Computed values

DFT (r2SCAN) predicts that MgH2TeO5 [#15] has a formation energy of -1.43 eV per atom. optB88-vdW gives Sr2SnZrO6 [#123] (remark: doubtful: it includes the strain energy of another functional's geometry) a formation energy of -3.07 eV per atom.